Computed values

According to r²SCAN, trigonal RbPt(PO₄)₂ [#147] has a magnetic moment of 0.08 μ_B/atom.